How well do first-principles methods describe Gd2Al (Pnma)?

Density: calculated: r2SCAN 6.99 g/cm³ | lab: 7.116 g/cm³ (X-ray density)